Computed values

At the r2SCAN meta-GGA level, Hg2TeS (space group P4/mmm) shows a formation energy of 0.0 eV per atom. At the r2SCAN meta-GGA level, Ir6Al5Si (space group Cmmm) shows a density of states N(E) averaged over approximately EF ± 0.4 eV of 0.454 states/eV per atom.